- tetragonal SnZn2Se4 [I-42m, #121]: LDA C44 33.03 GPa, VRH Poisson's ratio 0.258, longitudinal acoustic velocity (polycrystalline average) 3.630 km/s, transverse elastic wave velocity in the polycrystal 2.074 km/s, Debye temperature from elastic wave velocities 237.3 K
- orthorhombic Au3MgB [Amm2, #38]: SCAN DOS within ~0.2 eV of EF 0.320 states/eV per atom